When Ag3Sb (Pmm2) (+1.6% uniaxial strain along [100], other dimensions held) is calculated with DFT (r2SCAN), the mean NN distance is 2.929 angstrom, the shortest Sb–neighbor distance in the first coordination shell is 2.970 angstrom and the longest center-to-vertex distance in the Sb coordination polyhedron is 3.240 angstrom. When Ta2NbVO10 (Pm) (+2% biaxial strain in the (100) plane, other dimensions held) is calculated with DFT (r2SCAN), the mean NN distance is 1.852 angstrom, the shortest V–neighbor distance in the first coordination shell is 1.604 angstrom and the longest center-to-vertex distance in the V coordination polyhedron is 2.094 angstrom. We ran PBE+D3(BJ) on Bi4S3Te3 (Cm, #8) (+2.4% biaxial strain in the (100) plane, other dimensions held) and found that its mean NN distance is 2.940 angstrom, its shortest Bi–neighbor distance in the first coordination shell is 2.767 angstrom and its longest center-to-vertex distance in the Bi coordination polyhedron is 3.316 angstrom. We ran DFT-PBE on CoMoSiGe (Pmm2, #25) (on the lattice of MoRuSiGe) and found that its mean NN distance is 2.560 angstrom and its average distance from the Co site to its 14 nearest neighbors is 2.792 angstrom. We ran DFT-PBEsol on Zr4SiO10 (R-3m) (on the lattice of Zr4TiO10) and found that its mean NN distance is 2.085 angstrom and its average distance from the Si site to its 8 nearest neighbors is 2.031 angstrom. When a 2D slab of SnHfS2Se2 (+6% biaxial strain in its plane) is calculated with DFT-PBEsol, the mean NN distance is 2.635 angstrom, the distance between the outermost atomic planes is 3.061 angstrom, the shortest S–neighbor distance in the first coordination shell is 2.597 angstrom and the longest center-to-vertex distance in the S coordination polyhedron is 2.631 angstrom. We ran DFT-PBEsol on NbTaLi2O6 (R3, #146) (+3.6% uniaxial strain along [0001], other dimensions held) and found that its mean NN distance is 1.937 angstrom, its shortest Ta–neighbor distance in the first coordination shell is 1.905 angstrom and its longest center-to-vertex distance in the Ta coordination polyhedron is 2.116 angstrom. We ran DFT-PBEsol on GeSb2Te4 (R-3m, #166) (+1.5% biaxial strain in the (10-10) plane, other dimensions held) and found that its mean NN distance is 2.985 angstrom, its shortest Sb–neighbor distance in the first coordination shell is 3.010 angstrom and its longest center-to-vertex distance in the Sb coordination polyhedron is 3.196 angstrom. We ran DFT-PBEsol on a 2D slab of BiSbSe3 and found that its mean NN distance is 2.828 angstrom, its distance between the outermost atomic planes is 6.946 angstrom, its a is 4.051 angstrom, its lattice parameter b is 7.034 angstrom and its mean first-shell distance at the Se site is 2.913 angstrom. When CdIr4 (R-3m, #166) (+1.5% biaxial strain in the (0001) plane, other dimensions held) is calculated with DFT (r2SCAN), the mean NN distance is 2.726 angstrom, the shortest Cd–neighbor distance in the first coordination shell is 2.806 angstrom and the longest center-to-vertex distance in the Cd coordination polyhedron is 2.925 angstrom. We ran DFT-PBEsol on Hf2Ta3V2C7 (R3m) (+2.4% biaxial strain in the (0001) plane, other dimensions held) and found that its mean NN distance is 2.217 angstrom, its shortest Hf–neighbor distance in the first coordination shell is 2.264 angstrom and its longest center-to-vertex distance in the Hf coordination polyhedron is 2.329 angstrom. When Sn2AsBr (Amm2, #38) (+3% uniaxial strain along [100], other dimensions held) is calculated with rev-vdW-DF2, the mean NN distance is 2.851 angstrom, the shortest As–neighbor distance in the first coordination shell is 2.631 angstrom and the longest center-to-vertex distance in the As coordination polyhedron is 2.631 angstrom.